First-principles data

formula & system & functional & remark & result \\
\hline
reaction AlF* → Al* + F* on Al-terminated γ-TiAl(110) & - & rev-vdW-DF2 & this method puts whole depositions too far uphill & ΔE$_{rxn}$ (species adsorbed separately) 0.82 eV \\
HfCl4 adsorbed on bare Si0.5Ge0.5(100), with buckled dimers (p(2×2)) & coverage 0.82 per nm², intact & ωB97M-V//r2SCAN+rVV10 & the same calculation in r2SCAN+rVV10 missed its lab check; one random arrangement of the alloy & E$_{ads}$ (negative for stable adsorption) -1.69 eV \\
a free-standing (111) film of 5 cation layers cut from polar orthorhombic (Pca21) HfO2 & polar axis c, with 3 NH3 taken up on each face per 45 Å² cell & LDA on r2SCAN+rVV10 geometries & not checked against measurements; sensitive to the arrangement of H & vacuum level (VL) offset of the +P face with respect to the −P face -1.42 eV \\
an O vacancy near the interface of amorphous Al2O3 on monolayer MoS2 & 1.5 Å into the amorphous Al2O3 from interface 1, total charge +1, reaction: H in the O vacancy → the vacancy + H on a nearby anion & HISS & one path at one site in one model; may include a change elsewhere in the stack; not checked against measurements & forward barrier height 2.99 eV; reverse reaction barrier 1.55 eV; energy of reaction (final minus initial state) 1.44 eV \\
aqueous-phase Si–N bond cleavage by H2O, aided by H$_3$PO$_4$, in the SiO_xN_y model cluster Si(OSiH$_3$)$_2$(OH)-NHSiH$_3$ & associative pathway, 3 additional explicit waters, etchant concentration 1 mol/L & B3LYP-D4/C-PCM & this method missed its lab check; ωB97M-V's Si-N barriers are far below those from measured etch rates & G(top) − G(bottom) at 25 °C for the two points that set the ωB97M-V barrier 55.1 kJ mol⁻¹ \\
oxygen vacancy in amorphous indium–zinc oxide (In:Zn atomic ratio 1:2) & number of atoms: 156, sample index: 7 & r2SCAN & a learned potential made the glass; not checked against measurements & ⟨E⟩ over all locally relaxed O sites minus E of the most stable configuration found, charge state +2 1.48 eV; standard deviation of the energy over all oxygen sites, charge +2, each only locally relaxed 0.65 eV \\
gaseous GaMe(iPr) & name: isopropyl(methyl)gallium & binary-encounter-Bethe (BEB) theory on Hartree-Fock orbitals with an ωB97M-V threshold & not checked against measurements & total electron-impact ionization cross section at 50 eV 14.0 Å²; total electron-impact ionization cross section at 70 eV 14.7 Å²; total electron-impact ionization cross section at 100 eV 14.2 Å²; total electron-impact ionization cross section at 200 eV 11.2 Å²; total electron-impact ionization cross section at 500 eV 6.70 Å²; total electron-impact ionization cross section at 1000 eV 4.13 Å² \\
the bcc W(110) / 1 atomic plane of hcp Ti(0001) / bcc W(110) junction & listed from the bottom up, matched at 15:14:15 surface cells, strained by up to 1.3%, close-packed rows parallel & r2SCAN & an idealized interface; a layer is distorted or partly rebuilt & d$_{interlayer}$ (Ti/top W) 2.26 Å; smallest Ti–W nearest-neighbor distance at the interface with the upper W 2.69 Å \\